| Crystal | Space group | Case | Functional | Remark | Result |
|---|---|---|---|---|---|
| tetragonal Sr2Au4ZnSi3 (strontium gold zinc silicide) | #115 | neutral Si_Au defect (site 1 of 3), calculated in a cell of 30 atoms | LDA | - | density of states within about 0.4 eV of the Fermi energy 0.383 states/eV per atom |
| tetragonal intermetallic Nb2WMo | #123 | neutral W_Mo defect, supercell size: 32 atoms, reference: pure elements | rev-vdW-DF2 | doubtful: it includes the strain energy of another functional's geometry | E_f 0.2 eV |
| rhombohedral CHf4N6Ti3 | #160 | Sn_Ti defect (site 1 of 3), x_Sn = 16.7% | SG4 | - | density of states within about 0.4 eV of the Fermi energy 0.300 states/eV per atom |
| orthorhombic SrV3O7 (strontium vanadium oxide) | #59 | Nb_V defect (9-fold site), substituted fraction x = 1/12 | vdW-DF | - | net μ_spin per cell 12 μ_B; largest on-site spin moment 1.034 μ_B |
| SnZrO3 | R-3 | sheet, 3 layers | r2SCAN | - | electron affinity χ 2.6 eV |
| orthorhombic Al5AsP2Sb2 | #44 | (100)-oriented surface, 8.2 Å thin film | HSE06 | - | VBM depth below vacuum 5.7 eV |
| La3IrPt2 | C2/m | (100) surface, 6.9 Å film | r2SCAN | - | surface energy 1.0 J m-2 |
| tetragonal GeMo2Si7W2 | #99 | neutral V_Mo defect (next to 10 Si), supercell size: 48 atoms, reference: pure elements | PET-OMat-S (machine-learned potential) | - | E_f 4.0 eV |